DFT results

magnesium and zirconium co-doped AlN, hexagonal BN-like polymorph with planarity enforced, 4.17% and 4.17% of cation sites respectively, no applied stress, one SQS realization with cell contents Al₄₄Mg₂Zr₂N₄₈ by r²SCAN (remark: the same calculation in HSE06 missed its lab check) => theoretical band gap (counting any defect levels) 3.15 eV
diamond cubic silicon (space group #227), (Au_Si–In_Si) defect complex, spin state with total moment 2 μB for defect charge 0 and 1 μB for defect charge -1 by DD-r2SCAN (remark: the spin is unsure; from an extrapolated curve; such barriers missed their lab check, and real ones can be far lower) => classical capture barrier from the configuration-coordinate curves (electron capture at charge 0) 0.28 eV
a-InGaZnO (In:Ga:Zn = 1:2:1), O atom (neighbours In at 2.05 Å (which has 6 O), In at 2.10 Å (5 O), In at 2.19 Å (6 O), In at 2.28 Å (5 O)), sample 3, generated by quenching, no defect introduced by r²SCAN (remark: not checked against measurements; a learned potential made the glass) => initial-state O 1s binding-energy shift (relative to its element's mean in the defect-free film) -0.03 eV
amorphous Ta30Si45N25, melt-quenched, atoms at rest by LDA + Kubo-Greenwood on PBEsol geometries (remark: the same calculation in r2SCAN missed its lab check on glasses; such Si-rich glasses come out far too low; a learned potential made the glass) => residual resistivity 262 μΩ cm
NbCl5 adsorbed on fluorinated monoclinic HfO2(-111), with 18.3 F per nm², coverage 0.76 per nm², intact by r2SCAN+rVV10 (remark: partly dissociated, with a bond stretched by over 18%; the surface is metastable, as it has a lower form; a bond of the surface opens) => shortest bond from adsorbate Cl to surface Hf 2.43 Å, shortest bond from adsorbate Nb to surface F 2.08 Å, largest change in Nb-Cl bond length on adsorption 0.571 Å
the reaction Ru(Me-amd)2(CO)2(g) + SiH3CH3(g) → RuSi(s) + 2 CH3NCCH2(g) + 2 HCN(g) + 2 CO(g) + 4 H2(g) + CH4(g), Me-amd: N,N'-dimethylacetamidinate by CCSD(T) with measured sublimation enthalpies and rev-vdW-DF2's formation energy of the solid => reaction enthalpy at 298 K 5.41 eV
bare (0001) surface of α-Al₂O₃, surface Al atom (bonded to 3 O, and to N of the adsorbate; 0.3 Å above the adsorbate-free surface's top heavy atom; one of 3 alike) beside intact adsorbed Hf(NEtMe)4, at a coverage of 0.73/nm² by r2SCAN+rVV10 => shortest bond length Al-O 1.71 Å, longest bond length Al-O 1.79 Å, bond length Al-N (to the adsorbate) 1.89 Å
a-InGaZnO₄, O atom (neighbours Ga at 1.86 Å (which has 4 O), Zn at 2.07 Å (4 O), Ga at 2.18 Å (5 O), In at 2.27 Å (5 O); 2.53 Å from the defect) at an O vacancy (charge +1; the missing O was bonded to 1 In, 1 Ga and 1 Zn; nearest metals Ga at 1.8 Å, In at 2.1 Å, Zn at 2.7 Å, Zn at 3.0 Å and Ga at 3.4 Å) by LAK on r2SCAN geometries (remark: a learned potential made the glass; this form is never the stable one in HSE06) => net s spin on the atom (in its PAW sphere) 0.011 electrons, net p spin on the atom (in its PAW sphere) 0.069 electrons
L12 LaPb₃ (space group #221), relaxed using the r2SCAN functional by HSE => mean Fermi velocity 10.6 ×10⁵ m/s
amorphous In-Zn oxide (In:Zn = 1:5), O atom (bonded to 4 Zn; 3.84 Å from the defect) at interstitial H (charge -1; as H on metal; nearest metals Zn at 1.6 Å, Zn at 1.9 Å, Zn at 2.4 Å, Zn at 2.4 Å and Zn at 2.9 Å) by LAK on r2SCAN geometries (remark: such values missed their lab check; a learned potential made the glass; usually not the lowest form at this charge; the sign means little, as η is near 1) => quadrupole coupling C_Q of ¹⁷O 2.04 MHz
a-Si₃N₄ with 4.3 NH₂/nm² and 4.3 NH/nm², reaction NH2* + pyrrole → NC4H4* + NH3, surface cell area 1.16 nm² by optB88-vdW//r2SCAN+rVV10 (remark: r2SCAN+rVV10 missed its lab check on barriers; its edge-sharing tetrahedra may be unusually reactive; one patch of a glass that a learned potential made; the slab has a lower form) => activation barrier (from the adsorbed state) 1.56 eV, transition-state energy (relative to the separated reactants) 0.75 eV
Si-H cleavage by OH⁻(aq) in SiHF₂-H, extra explicit waters: 3, etchant: 1 M, mechanism: associative by LC-ωPBE-D3(BJ)/SMD//B3LYP-D4 (remark: this method missed its lab check; the change with temperature is unreliable; another path, with a much lower barrier, may be taken instead) => log10 of the Eyring rate per bond in s⁻¹ (80 °C, 1 mol/L of etchant) 0.2
Pt6 cluster on defective freestanding 1L-MoS₂, with 1 of every 16 top-face S atoms missing, unreacted adsorbed state by HSE06+D3(BJ)//r2SCAN+rVV10 (remark: the same calculation in r2SCAN+rVV10 missed its lab check; the flat form isn't level) => energy of the heaped or upright form less the flat-lying form -2.23 eV
a-InGaZnO (In:Ga:Zn = 3:1:1), 12 non-hydroxyl O atoms (those within 4 Å of the defect) at interstitial H (charge +1; as a hydroxyl; nearest metals Zn at 2.4 Å, In at 2.6 Å, Ga at 2.7 Å, In at 3.1 Å and In at 3.1 Å) by r²SCAN (remark: not checked against measurements; a learned potential made the glass; without the cell's charged background, about 0.2 eV higher per unit of positive charge) => mean initial-state O 1s binding-energy shift (relative to the same atoms without the defect) 0.12 eV
clean (0001) surface of ruthenium, Si atom (in H3NSi3; bonded to H and N, and to 2 Ru of the surface; one of 2 alike) of reacted trisilylamine (split into H6NSi3 (on Ru) and 3 × H (on Ru)), at a coverage of 0.99/nm² by r2SCAN ΔSCF on r2SCAN+rVV10 geometries (remark: its lab check passed, but had no case like this; other products may be lower) => core-level Si 2p3/2 binding energy (from the Fermi level, calibrated to one measured line) 99.96 eV
12.5 cat.% Mo-doped tetragonal Hf₀.₅Zr₀.₅O₂ (P42/nmc) with compensating vacancies on 6.25% of cation sites, no applied stress, one SQS realization with cell contents Zr₁₄Hf₁₂Mo₄O₆₄ by LDA (remark: not checked against measurements; the tetragonal cell is distorted, and is tetragonal only on average) => mean optical permittivity 5.66
[Ru(H₂O)₆]³⁺ + C₃H₃N₂⁻ ⇌ [Ru(C₃H₄N₂)(OH)(H₂O)₄]²⁺ + H₂O in water, ligand, in any protonation state: imidazole by ωB97M-V/C-PCM//B3LYP-D4 with no outer waters (remark: the same calculation in ωB97M-V/SMD missed its lab check) => log10 of the binding constant at 25 °C 46.1
a-Ga-Zn-O (Ga:Zn = 1:1) containing an O_i defect, at a site where it rests at charge 0 as a peroxide ion, with O bonded to Ga at 1.98 Å, Zn at 2.15 Å, and O bonded to Ga at 1.92 Å, Zn at 1.98 Å, Zn at 2.15 Å by r²SCAN (remark: a learned potential made the glass; not checked against measurements, and a related check on crystals missed; one site in one model) => transition level above valence band (0/-2) 0.69 eV
gas-phase oxidative addition Cu(hfac) + Si2H6 → Cu(SiH3)2(hfac), hfac: hexafluoroacetylacetonate by ωB97M-V//ωB97X-D3(BJ) (remark: this method missed its lab check on transition metals' reaction enthalpies; the bond is only partly broken in the product) => reaction enthalpy at 298 K -80.3 kJ/mol, Gibbs energy of reaction at 100 °C and 1 bar -23.0 kJ/mol, Gibbs energy of reaction at 200 °C and 1 bar -6.7 kJ/mol, Gibbs energy of reaction at 300 °C and 1 bar 9.5 kJ/mol, Gibbs energy of reaction at 400 °C and 1 bar 25.6 kJ/mol
the gas-phase dissociative ionization e⁻ + SnCl3(NSi2H6) → SnCl2(NSi2H6) + Cl⁺ + 2 e⁻ by ωB97M-V//ωB97X-D3(BJ) (remark: not checked against measurements) => thermochemical threshold energy at 0 K 16.63 eV
substitutional Zn at the Si site 3.0 Å below the Co/Si-terminated CoSi(100) surface by RPBE on rescaled rev-vdW-DF2 geometries (remark: the same calculation in rev-vdW-DF2 missed its lab check on pure metals; the clean slab may be magnetic) => substitution energy (Zn taken from solid Zn, Si returned to solid Si) 1.24 eV
one Ir atom on free-standing pristine monolayer GaSe by rev-vdW-DF2 on r2SCAN+rVV10 geometries (remark: not checked against measurements; may not be converged; a trap on the path costs more to leave; assumes that the spin changes freely; this method shows no barrier at that structure) => barrier to pass through the sheet from where it lands -0.24 eV
an O vacancy near the interface of Si4O5N2 on Si(001), 0.3 Å into the amorphous Si4O5N2 from interface 1, total charge 0, reaction: Si-Si + HCl → Si-Cl + H-Si by HISS (remark: one path at one site in one model; not checked against measurements) => forward barrier 1.86 eV, reverse barrier 1.94 eV, reaction energy (final less initial state) -0.09 eV
hydroxylated α-cristobalite SiO₂(101) (single silanols, 4.9 OH/nm²), C atom (bonded to 3 H and 2 Al) of intact adsorbed Al2Me6, at a coverage of 0.61/nm² by r2SCAN ΔSCF on r2SCAN+rVV10 geometries (remark: not checked against measurements; partly dissociated, with a bond stretched by over 18%) => core-level C 1s binding-energy shift (relative to C bonded to 3 H and 2 Al in gaseous Al2Me6) -0.80 eV, initial-state part of the C 1s shift (relative to C bonded to 3 H and 2 Al in gaseous Al2Me6) -0.20 eV, final-state (screening) part of the C 1s shift (relative to C bonded to 3 H and 2 Al in gaseous Al2Me6) -0.60 eV
gas-phase reaction IrCp(CO)(N2) → IrCp(CO) + N2 by r2SCAN-D4//PBE0-D3(BJ) (remark: not checked against measurements; a ground state's spin is unsure) => bond dissociation enthalpy at 298 K 143.7 kJ/mol
H⁺ fragment ion production via e⁻ + CF₃CF₂CH₃ → CF₃CF₂CH₂ + H⁺ + 2e⁻ in the gas phase, parent molecule: 1,1,1,2,2-pentafluoropropane by ωB97M-V//ωB97X-D3(BJ) => thermochemical threshold energy at 0 K 17.93 eV
a-InGaZnO (In:Ga:Zn = 2:1:1), O atom (bonded to 3 In at 2.02 to 2.16 Å), sample 4, generated by quenching, no defect introduced by r2SCAN with semicore states (remark: such values missed their lab check; a learned potential made the glass) => quadrupole coupling C_Q of ¹⁷O 4.48 MHz
CH₃CO adsorbed at the Ni-terminated (100) face of δ-Ni₂Si, with axes b < a < c by optB88-vdW//rev-vdW-DF2 (remark: the same calculation in rev-vdW-DF2 missed its lab check) => formation energy (against CH4(g), H2O(g) and H2(g)) 1.59 eV
reaction Ni(Cp)* + O* → Ni* + cyclo[CH(O)CHCHCHCH]* on Ni(111) by r2SCAN+rVV10//rev-vdW-DF2 (remark: the same calculation in rev-vdW-DF2 missed its lab check; the path may rise further; only an estimate, as no saddle converged) => activation barrier from the separately adsorbed reactants 1.46 eV
PdHg (space group P213), r2SCAN structure by HSE => product ρλ of resistivity and mean free path (constant mean free path) 13.1 ×10⁻¹⁶ Ω m²
O vacancy in a sandwich of monoclinic HfO₂(001) between Ti₃AlC(001) electrodes, distance to the outermost electrode plane 4.9 Å, interface 2, in HfO₂ (monoclinic), coordination 3 Hf, sheet density 7.5×10¹³ cm⁻² by r²SCAN (remark: one site in one model; not checked against measurements) => formation energy at the electrode's Fermi level (against O2 molecules) 6.77 eV, scavenging energy to move this site's O into the electrode (negative if favourable) (between the electrode's inner atoms) 2.61 eV, scavenging energy to move this site's O into the electrode (negative if favourable) (in a vacancy of C that the electrode already has) 1.15 eV, energy to move this site's O to the nearer interface (negative if favourable) 1.38 eV
cell of 8 TiO₂ units in the α-PbO₂ structure with 1 Ti exchanged for Sc and 1 O for F, relaxed to zero stress, lowest-energy configuration sampled by GGA-PBEsol (remark: the same calculation in r2SCAN+rVV10 missed its lab check; these methods wrongly put other TiO2 phases below rutile; the α-PbO2-type cell's phonons weren't tested) => energy relative to the rutile phase -10.7 meV per formula unit